Computed values

Within PBEsol, a neutral nitrogen monovacancy (V<sub>N</sub>) in yttrium mononitride (YN) [P6<sub>3</sub>/mmc] (48-site supercell, μ_N at the N-rich limit) is found to have a defect formation energy of 3.6 eV.
the (10-10) wurtzite zinc(II) selenide surface [P6<sub>3</sub>mc] (t<sub>film</sub> = 3.5 Å) was studied in HSE06@PBE, where its ionization energy equals 6.4 eV. Experimentally, ZnSe (F-43m) has an ionisation energy of 6.76 eV.